Simulation summary

crystal, symmetry, system, functional, remark, result
BeB2O4, R-3, temperature: 300, Boltzmann equation in r2SCAN, -, "lattice thermal conductivity (κxx + κyy + κzz)/3 at 300 K in r2SCAN 94.1 W m⁻¹ K⁻¹; r2SCAN BTE phonon thermal conductivity κph in the direction of poorest heat conduction at 300 K 78.47 W m⁻¹ K⁻¹; κph anisotropy ratio (max/min, 300 K, r2SCAN-BTE) 1.60; r2SCAN Boltzmann-equation mean phonon linewidth relative to frequency at 300 K 0.23 %; wave-like tunneling fraction of the lattice thermal conductivity at 300 K from the Boltzmann transport equation with r2SCAN 1.16 %"
KTlBaZn2Si2Te8, P222, temperature: 300, Boltzmann equation in r2SCAN, -, "lattice thermal conductivity (κxx + κyy + κzz)/3 at 300 K in r2SCAN 0.36 W m⁻¹ K⁻¹; r2SCAN BTE phonon thermal conductivity κph in the direction of poorest heat conduction at 300 K 0.21 W m⁻¹ K⁻¹; κph anisotropy ratio (max/min, 300 K, r2SCAN-BTE) 2.92; r2SCAN Boltzmann-equation mean phonon linewidth relative to frequency at 300 K 6.11 %; wave-like tunneling fraction of the lattice thermal conductivity at 300 K from the Boltzmann transport equation with r2SCAN 31.36 %"
Fe₂Ga₃N₅, Imm2, temperature: 300, Boltzmann equation in r2SCAN, without scattering by spins, "lattice thermal conductivity (κxx + κyy + κzz)/3 at 300 K in r2SCAN 101.3 W m⁻¹ K⁻¹; r2SCAN BTE phonon thermal conductivity κph in the direction of poorest heat conduction at 300 K 77.98 W m⁻¹ K⁻¹; κph anisotropy ratio (max/min, 300 K, r2SCAN-BTE) 1.56"
Li2SmScFe2H12, I-42d, temperature: 300, Boltzmann equation in r2SCAN, -, "lattice thermal conductivity (κxx + κyy + κzz)/3 at 300 K in r2SCAN 3.01 W m⁻¹ K⁻¹; r2SCAN BTE phonon thermal conductivity κph in the direction of poorest heat conduction at 300 K 2.80 W m⁻¹ K⁻¹; κph anisotropy ratio (max/min, 300 K, r2SCAN-BTE) 1.11; mean phonon Γ/ω (r2SCAN, 300 K) 5.5 %"